Crystal & Case & Method & Remark & ¹⁷O quadrupole coupling constant magnitude C_Q averaged over the 4 sites where the ¹⁷O bonds to 1 In, 1 Ga and 1 Zn [MHz] \\
\hline
low-density a-InGaZnO4 (ρ = 4.75 g/cm³) & hydroxyl's O at interstitial H (charge +1) & LAK on r²SCAN geometries & such values missed their lab check; a learned potential made the glass; some sites aren't minima in HSE06; some sites include a lasting rearrangement of the glass & 5.99 \\